DFT (PBEsol) predicts that PbCd2Te3 (Imm2) has an E_f of -0.27 eV atom⁻¹.

DFT (r2SCAN) predicts that rhombohedral CdAu2Sr (No. 166) has a volumetric mass density of 9.880 g/cm^3, a mean nearest-neighbour (NN) spacing of 2.931 Å, a unit-cell parameter a of 4.769 Å, a unit cell dimension c of 15.20 Å and an average Cd-site bond length (6 nearest neighbors) of 2.837 Å.

hybrid DFT (HSE06) gives monoclinic CdHg2SeTe2 (No. 8) (in the Hg2ZnSeTe2 lattice) a computed electronic band gap of 0.46 eV.

hybrid DFT (HSE06) gives cubic WVNbTi (No. 216) a mean atomic volume of 15.8 Å³/atom.

DFT (r2SCAN) gives Ba5V4O15 (P-3m1) (on the lattice of Ba5Nb4O15) a mean nearest-neighbour (NN) spacing of 2.022 Å and an average distance from the V site to the atoms in its nearest-neighbour shell of 1.869 Å.

optPBE-vdW gives monoclinic Bi2AuHgAs2 (No. 6) a mean atomic volume of 27.5 Å³/atom.

PET-OMat-S+D3(BJ) (machine-learned potential) gives InAl7As5Bi3 (R3m) an E_f of -0.10 eV atom⁻¹.

DFT (r2SCAN) gives orthorhombic Al4RuMn3Mg4 (No. 71) (remark: doubtful) a polycrystalline shear wave velocity of 3.616 km/s and a Debye temperature from elastic wave velocities of 443.4 K.